Computed values

At the r2SCAN level, monoclinic AlPd2O6 (P2/m, No. 10) shows a largest atomic magnetic moment of 0.18 μB, a saturation magnetization of 0.12 T, a spin polarization ratio at the Fermi energy (absolute value) of 62 % and an energetic preference for ferromagnetism over the lowest-lying alternative ordering of 5 meV per magnetic atom. According to r2SCAN, MAB phase AlMo2B2 (Cmmm, No. 65) has a magnetic moment of 0.00 μB/atom. At the r2SCAN level, orthorhombic TaAcO4 (Cmc21, No. 36) shows an ε∞ (r2SCAN) of 4.53. According to HSE06, orthorhombic Hg3Te2Se (Imm2, No. 44) has a calculated bandgap energy of 0.00 eV. According to r2SCAN, tetragonal BiAg7Mg8 (P4/mmm, No. 123) has a magnetic moment of 0.00 μB/atom. At the r2SCAN level, monoclinic MgCu12Bi11GdSr11S36 (Pm, No. 6) shows a density of 5.51 g/cc and an atomization energy per atom of 3.92 eV atom⁻¹. According to r2SCAN, trigonal Ga5Ni4Co3 (P-3m1, No. 164) has an E_f of -0.26 eV atom⁻¹. According to r2SCAN, NaSr2(O2)3 (P42/mnm) has an E_f of -1.59 eV atom⁻¹.